{"compound": "BaYPd2", "space_group": "Pmmn, #59", "method": "r²SCAN", "density ρ [g/cm^3]": 6.76, "energy above the lowest-energy combination of other phases [meV per atom]": 43, "cohesive energy of the solid [eV per atom]": 4.30, "N(E_F) [per eV per atom]": 0.68}
{"compound": "Ba5Bi3", "space_group": "P6_3/mcm, #193", "method": "GGA-PBE", "density ρ [g/cm^3]": 5.99, "energy above the lowest-energy combination of other phases [meV per atom]": -31, "cohesive energy of the solid [eV per atom]": 3.05, "N(E_F) [per eV per atom]": 0.10, "measured": "density = 6.31 g/cm³ (Mn5Si3 type, X-ray diffraction)"}
{"compound": "wurtzite MgTe", "method": "r²SCAN+rVV10", "density ρ [g/cm^3]": 3.77, "energy above the lowest-energy combination of other phases [meV per atom]": -493, "cohesive energy of the solid [eV per atom]": 3.19, "measured": "density = 3.85 g/cm³ (wurtzite); MgTe (phase not stated): cohesive energy = 132 kcal/mol, or 2.86 eV per atom (four-coordinate structure)"}
{"compound": "TbRu2Ge2", "space_group": "I4/mmm", "method": "r²SCAN", "density ρ [g/cm^3]": 9.52, "energy above the lowest-energy combination of other phases [meV per atom]": -88, "N(E_F) [per eV per atom]": 0.44}
{"compound": "Gd5Pd2Bi", "space_group": "I4/mcm", "method": "r²SCAN", "density ρ [g/cm^3]": 9.25, "energy above the lowest-energy combination of other phases [meV per atom]": 27, "cohesive energy of the solid [eV per atom]": 4.53, "N(E_F) [per eV per atom]": 0.96}
{"compound": "Th2PbN", "space_group": "P4/nmm, #129", "method": "r²SCAN", "density ρ [g/cm^3]": 11.04, "energy above the lowest-energy combination of other phases [meV per atom]": 8, "cohesive energy of the solid [eV per atom]": 6.00, "N(E_F) [per eV per atom]": 0.48}
{"compound": "NaMgSbO4", "space_group": "Pc, #7", "method": "r²SCAN", "density ρ [g/cm^3]": 4.19, "energy above the lowest-energy combination of other phases [meV per atom]": 62, "cohesive energy of the solid [eV per atom]": 4.45}
{"compound": "InAsO4·H2O", "space_group": "P-1", "method": "r²SCAN", "density ρ [g/cm^3]": 4.56, "energy above the lowest-energy combination of other phases [meV per atom]": -2, "cohesive energy of the solid [eV per atom]": 4.11, "measured": "InAsO4(H2O) (triclinic): density = 4.598 g/cm³ (calculated from X-ray cell)"}